PET-OMat-S (machine-learned potential) gives epsilon-Ti2N (P42/mnm) (-4.5% uniaxial strain along [001], other dimensions held) an energy relative to the unstrained cell of 33.85 meV/atom and a uniaxial stress, positive in tension of -20.56 GPa.

r2SCAN+D4 predicts that Sb₂Se₂Te (R-3m) (+2% axial strain along [0001] at fixed cross-section) has an energy relative to the unstrained cell of 0.979 meV/atom and a uniaxial stress, positive in tension of 0.571 GPa.

MACE-MPA-0 (machine-learned potential) predicts that AlB₃As₄ (R3m) (+3% axial strain along [1-100] at fixed cross-section) has an energy relative to the unstrained cell of 6.633 meV/atom and a uniaxial stress, positive in tension of 4.294 GPa.

MACE-MPA-0 (machine-learned potential) gives ZnRu₄V₂Si (P4/nmm) (biaxially strained by +1.5% in the (100) plane) an energy relative to the unstrained cell of 7.357 meV/atom and a mean in-plane stress, positive in tension of 5.643 GPa.